RhNiCsF6 (#149) | r2SCAN+U | magnetic moment: 0.22 μB per atom
Mg30CrVO32 (P4/mmm) | r2SCAN+U | magnetic moment: 0.02 μB per atom
Ga4PtCoSc2 (#38) | r²SCAN | magnetic moment: 0.00 μB per atom
Am3SbTe2 (#71) | r2SCAN+rVV10 | magnetic moment: 3.33 μB per atom
CrPd4Cu (P4/mmm) | r²SCAN | magnetic moment: 0.00 μB per atom
SnFe2Sb2 (#15) | r²SCAN | magnetic moment: 0.00 μB per atom
IrIn6O12 (#148) | r²SCAN | magnetic moment: 0.00 μB per atom
RuNi2Ta (#123) | r²SCAN | magnetic moment: 0.14 μB per atom
BiPt2La5 (#140) | r²SCAN | magnetic moment: 0.08 μB per atom
CuPF7 (#74) | r²SCAN | magnetic moment: 0.00 μB per atom
Zn2PdSc8 (#12) | r²SCAN | magnetic moment: 0.12 μB per atom
Np2LaK3Te6 (#12) | r2SCAN+rVV10 | magnetic moment: 0.67 μB per atom
TlCeIn2I6 (R3) | r2SCAN+U | magnetic moment: 0.10 μB per atom
Ni3Co (#65) | r²SCAN | magnetic moment: 1.01 μB per atom; vs measured: Co0.25Ni0.75 (alloy, Fm-3m): saturation moment per atom 0.89 μB
PdAg2F7 (#15) | r²SCAN | magnetic moment: 0.10 μB per atom
CeFeP2O8 (#147) | r2SCAN+U | magnetic moment: 0.00 μB per atom
Ga2VTi3N2 (#156) | r²SCAN | magnetic moment: 0.00 μB per atom
PbCd2MnO6 (P21/c) | r2SCAN+U | magnetic moment: 0.30 μB per atom
In2PtBa6 (#14) | r²SCAN | magnetic moment: 0.22 μB per atom
Zn22Ce3 (#141) | r²SCAN | magnetic moment: 0.00 μB per atom
NiK6Si2O8 (#2) | r2SCAN+U | magnetic moment: 0.00 μB per atom
V2CrGa (Ama2) | r²SCAN | magnetic moment: 0.13 μB per atom
PtCoLa3 (#14) | r²SCAN | magnetic moment: 0.00 μB per atom
Cr3CP (#63) | r²SCAN | magnetic moment: 0.00 μB per atom